crystal, symmetry, system, theory, remark, result
ordered Cd0.5Zn0.5S0.5Se0.5 (110) surface, "Pmn2_1, #31", 14.0 Å film, r2SCAN, -, VBM depth below vacuum 6.07 eV
Ru3MoGe4, "R3, #146", -, r2SCAN, -, atomic volume 14.6 Å3/atom
Ta2MnF12, "P-1, #2", "2D slab, 1 layer", HSE06, doubtful: it includes the strain energy of another functional's geometry, formation energy per atom -3.30 eV atom⁻¹
In6Co4Ca (001) surface, "I-42m, #121", 9.5 Å film, r2SCAN, -, nearest-neighbor distance averaged over all atoms 2.605 Å; extent of the slab's atomic coordinates along the surface normal 9.157 Å; shortest nearest-neighbor distance 2.313 Å
NbZrSi2As2, "P4mm, #99", "Hf dopant on a Zr site (Hf_Zr), 1 in 4", HSE06, -, substitution energy E_sub 0.26 eV
Ta3Al2C, P4132, -, LDA, doubtful: it includes the strain energy of another functional's geometry, formation energy per atom -0.47 eV atom⁻¹
MgLa9Sn2, P4/mmm, "neutral Mg-on-La antisite (site 2 of 4), 24-atom cell, from the pure elements", HSE06, doubtful: it includes the strain energy of another functional's geometry, defect formation enthalpy ΔHf 0.40 eV
CoRh3La8, "R-3m, #166", "neutral La vacancy (V_La) (next to 3 Rh), 24-atom cell, from the pure elements", r²SCAN+rVV10, doubtful: it relaxed to a cell whose proportions differ from the given one's by over 8%, defect formation enthalpy ΔHf 2.17 eV
InZr2 (10-10) surface, "P6_3/mmc, #194", 8.7 Å film, vdW-DF3-opt1, -, calculated band-gap energy 0.00 eV
CsLiFeS2, Cmme, "P substituting for S, 1 in 12", r²SCAN+rVV10, -, substitution energy E_sub 2.43 eV
U3H2O10, "P-1, #2", "P dopant on an O site (P_O) (site 5 of 5), 1 in 20", PBEsol, -, net spin magnetic moment per cell 1 μ_B; maximum atom-resolved spin moment 0.426 μ_B
Al5SiAs2Sb4, P1, close pair, r2SCAN, doubtful: the reference from which the result counts may be unsound, pair binding energy (negative = bound) 0.031 eV